Computed values

reaction Rh(cod)Cp(g) + 5/4 CH3OH(g) → Rh(s) + 13/8 cod(g) + 5/4 HCHO(g), cod: 1,5-cyclooctadiene / r²SCAN+rVV10//rev-vdW-DF2 (remark: this method missed its lab check, putting depositions too far uphill) / ΔE_elec of reaction 1.02 eV / free energy of reaction, ΔGr, at 200 °C and a partial pressure of 1 bar for each gas 0.42 eV / free energy of reaction, ΔGr, at 300 °C and a partial pressure of 1 bar for each gas 0.31 eV / free energy of reaction, ΔGr, at 400 °C and a partial pressure of 1 bar for each gas 0.20 eV
reaction Ir(EtCp)(chd)(g) + 7 NH3(g) → Ir(s) + C6H6(g) + 7 HCN(g) + 25/2 H2(g), chd: 1,3-cyclohexadiene / r²SCAN+rVV10//rev-vdW-DF2 (remark: this method missed its lab check, putting depositions too far uphill) / ΔE_elec of reaction 16.47 eV / free energy of reaction, ΔGr, at 200 °C and a partial pressure of 1 bar for each gas 5.52 eV / free energy of reaction, ΔGr, at 300 °C and a partial pressure of 1 bar for each gas 3.84 eV / free energy of reaction, ΔGr, at 400 °C and a partial pressure of 1 bar for each gas 2.13 eV